## AgNO3 (R-3c, #167)
r2SCAN results
⟨V_Bader⟩(Ag): 18.9 Å^3
⟨V_Bader⟩(N): 6.0 Å^3
⟨V_Bader⟩(O): 13.5 Å^3

## YRh2Au (P4/mmm, #123)
r2SCAN results
volume-specific absorption cross-section σ_abs/V of a small sphere in H₂O (400–700 nm): 13 μm²/μm³
volume-specific absorption cross-section σ_abs/V of a small sphere in H₂O (700–1350 nm): 5.7 μm²/μm³

## Fe (Cmcm)
r2SCAN results
⟨V_Bader⟩(Fe): 12.2 Å^3

## K2CrBr4 (P4/mmm, #123)
r²SCAN+U+rVV10 results
calculated VBM–CBM gap: 2.8 eV

## La2PdPt4Sb3 (P-4m2, #115)
r2SCAN results
interband contribution to ε2 at 3 eV: 11
interband contribution to ε2 at 5 eV: 8.1

## Y4CoGa3 (Pmm2)
r2SCAN results
saturation magnetization: 0.064 T
spin polarization at EF: 10 %

## RhZn8 (I4/mmm)
r2SCAN results
heat of formation: -0.2 eV atom⁻¹

## Mn3SbTe3 (P63/m)
r²SCAN+rVV10 results
mean atoms-in-molecules (AIM) charge on Mn: 0.84 e
mean atoms-in-molecules (AIM) charge on Sb: -0.42 e
mean atoms-in-molecules (AIM) charge on Te: -0.70 e

## BiFeCr2O8 (C2/m)
r²SCAN+U results
heat of formation: -1.6 eV atom⁻¹

## Na5AgS3 (C2/c, #15)
r2SCAN results
c-axis hole effective mass: 0.81 m_0
hole eff. mass (b direction): 3.9 m_0
mh* normal to the bc plane: 18 m_0

## Rb2LiIrF6 (Fm-3m, #225)
r2SCAN results
non-SOC r2SCAN band gap: 2.86 eV

## C2H3CuN4S (P2_1/c, #14)
r²SCAN+rVV10 results
n(Cu 3d) per atom summed over filled states: 9.7
centre of gravity of the occupied Cu 3d states with respect to the top of the valence band: -1.16 eV
n(C 2p) per atom summed over filled states: 2.5
centre of gravity of the occupied C 2p states with respect to the top of the valence band: -6.14 eV
n(N 2p) per atom summed over filled states: 3.1
centre of gravity of the occupied N 2p states with respect to the top of the valence band: -5.56 eV

## Sr7CaN3 (P3m1, #156)
r²SCAN+rVV10 results
remark: metallic, and in good metals electrons carry most of the heat
bulk-to-shear modulus ratio: 2.43
longitudinal speed of sound: 3.54 km/s
vt: 1.82 km/s
average sound speed v_avg: 2.04 km/s
Debye temperature θD: 192 K
amorphous limit of the lattice thermal conductivity: 0.40 W/m-K

## FeNi5 (Amm2, #38)
r2SCAN results
mean atomic volume: 11 Å^3/atom

## Nd4Sb3 (I-43d)
r²SCAN+rVV10 results
interband contribution to ε2 at 0.5 eV: 63
interband contribution to ε2 at 0.75 eV: 12
interband contribution to ε2 at 1 eV: 15
interband contribution to ε2 at 1.25 eV: 17
interband contribution to ε2 at 1.5 eV: 13
interband contribution to ε2 at 2 eV: 9.4

## IrAu2Sn6 (Immm, #71)
r2SCAN results
n(Sn 5p) per atom summed over filled states: 2.5
tin 5p band centre (filled states only, Fermi level at zero): -3.94 eV